Simulation summary

Q: What does PBEsol on rescaled r²SCAN geometries give for interstitial helium in Ni2Al3 (P-3m1) (at 1 bar He, assuming no compound formation) (remark: not checked against measurements)?
A: The base-10 logarithm of the solid solubility of helium at 100 °C in atoms per matrix atom is -27.9, the base-10 logarithm of the solid solubility of helium at 400 °C in atoms per matrix atom is -18.6 and the base-10 logarithm of the solid solubility of helium at 800 °C in atoms per matrix atom is -14.2.